At the transition-state theory on r²SCAN+rVV10 level, the reaction Ru(tmm)(CO)3 → C7H5O3Ru* + H* (by C-H scission; Ru(tmm)(CO)3 = tricarbonyl(trimethylenemethane)ruthenium) at a full inhibitor layer of trimethoxy(propyl)silane (bound by Si(nPr)(OMe)3 → SiC6H15O3* + ½ H2; 1.8 per nm²) on bare Pt(111) (1.67 nm² cell, gas at 10 Pa) (remark: not checked against measurements; an unconfirmed saddle; with estimated vibrations) shows a log10 of the prefactor of the reaction from the adsorbed state in s⁻¹ (250 °C) of 11.8 and a log10 of the rate constant of the reaction from the adsorbed state in s⁻¹ (250 °C) of -2.6. According to HSE06 hybrid DFT, a Sr monovacancy in tetragonal strontium titanium trioxide (I4/mcm, #140) (charge -1, spin 1/2, about C1 symmetry, nucleus: Ti with 6 O at 1.85 to 2.08 Å, 2.08 Å from the atom with the most spin, mean of 2 alike) (remark: this charge is never the stable one; some of the distortion may be the host's own) has an isotropic ⁴⁷Ti hyperfine coupling a of 3.23 MHz, an axial ⁴⁷Ti hyperfine coupling b (A∥ = a + 2b) of -0.15 MHz, a quadrupole coupling eQVzz/h of ⁴⁷Ti of 10.0 MHz, a field-gradient asymmetry η of 0.25, a net spin on the atom (in its Voronoi cell) of -0.023 electrons and a net s spin on the atom (in its PAW sphere) of -0.001 electrons.